Computed values

Within r2SCAN+rVV10, the (0001) surface of Mg3Zr4 (space group P63/m) (7.5 Å film) is found to have a surface energy σ of 1.47 J/m². Within optB86b-vdW, a B19 VPt(001) slab (space group #51) (19.0 Å film) (remark: doubtful: it includes the strain energy of another functional's geometry) is found to have a surface energy σ of 2.35 J/m². Within r2SCAN+D3(BJ), a rhombohedral Hf3N4(11-20) slab (space group #166) (8.5 Å film) is found to have a surface energy σ of 2.68 J/m². Within HSE06, the (010) surface of Y2ScIn3Se6 (space group C2/m) (12.0 Å film) is found to have a surface energy σ of 0.59 J/m². Within HISS+SOC, a tetragonal Fr2VOF5(100) slab (space group #107) (9.5 Å film) (remark: doubtful: it includes the strain energy of another functional's geometry) is found to have a surface energy σ of 0.12 J/m². Within MS0, an orthorhombic Ca2MgAsSb(100) slab (space group #36) (6.6 Å film) (remark: doubtful: it includes the strain energy of another functional's geometry) is found to have a surface energy σ of 0.89 J/m². The (110) surface of NbMoCr2C2 (space group P4mm) (6.5 Å film) was studied in r2SCAN, where its surface energy σ equals 1.88 J/m². The (100) surface of CoNi4Cu5 (space group C2/m) (12.4 Å film) was studied in HSE06 (remark: doubtful: it includes the strain energy of another functional's geometry), where its surface energy σ equals 1.31 J/m².